First-principles data

Crystal  Symmetry  Case  Functional  Remark  Result  experimental value
Al$_{8}$P$_{3}$As$_{2}$Sb$_{3}$  #6  -  PET-OMAD-S (machine-learned potential)  -  enthalpy of formation -0.32 eV per atom  -
Ta$_{2}$O$_{5}$(010) surface  #65  thickness t = 19.5 Å  GGA-PBE  doubtful: it includes the strain energy of another functional's geometry  specific surface energy 0.64 J/m²  -
TiSi  Cmmm  (010) surface, 22.7 Å film  GGA-PBE  -  D(E) averaged from about 0.2 eV below to about 0.2 eV above E$_{F}$ 0.607 states/eV per atom  -
Hf$_{4}$Co$_{7}$Ge$_{6}$  #229  point defect Ti$_{\mathrm{Hf}}$, 25% Ti-doped  PBE+rVV10L  -  D(E) averaged from about 0.4 eV below to about 0.4 eV above E$_{F}$ 0.513 states/eV per atom  -
α-cristobalite SiO$_{2}$(001) surface  -  thickness t = 8.6 Å  HSE06@PBE  -  theoretical band-gap energy 5.61 eV  bulk SiO2 (phase not stated): band gap 9.0 eV (indirect)
WMo$_{2}$Si$_{6}$(001) surface  #21  thickness t = 13.2 Å  LDA  -  vacuum work function 4.32 eV  -
Ti$_{2}$SiGe$_{3}$(100) surface  #5  thickness t = 4.3 Å  GGA-PBE  -  specific surface energy 1.18 J/m²  -
PdNiGe$_{2}$  #31  -  GGA-PBE  doubtful: it includes the strain energy of another functional's geometry  enthalpy of formation -0.27 eV per atom  -
hcp Zn  -  -  GGA-PBEsol  -  unit-cell parameter a 2.635 angstrom; length of lattice vector c 4.636 angstrom; crystal density 7.787 g cm⁻³; mean NN distance 2.635 angstrom; shortest nearest-neighbor distance 2.635 angstrom  a = 2.665, c = 4.947 Å (hcp, 298 K), density 7.14 g/cm³ (distorted hcp, 298 K)
In$_{2}$GaAlP$_{4}$(11$\bar{2}$0) surface  #156  thickness t = 4.0 Å  GGA-PBEsol  -  theoretical band-gap energy 2.02 eV  bulk Al0.25Ga0.25In0.5P (alloy, F-43m): band gap 2.25 eV (disordered alloy, at direct-indirect crossover composition)
Ni$_{3}$Cu$_{3}$Al$_{2}$  #115  -  GGA-PBEsol  -  D(E) averaged from about 0.4 eV below to about 0.4 eV above E$_{F}$ 0.382 states/eV per atom  -
Mg$_{2}$AgLa  #225  -  GGA-PBEsol  -  B$_{0}$ 50 GPa  -